Calculated properties

When Mo2C (hexagonal, L'3 type, P63/mmc) is measured, the band gap is 0 eV (a metal, no gap). With DFT-HSE06, we obtain for Mo2C (space group P-3m1) a theoretical Eg of 0.00 eV. Calculations on PdAg2Ba (space group Cmcm, no. 63) with vdW-DF2 yield a theoretical Eg of 0.00 eV.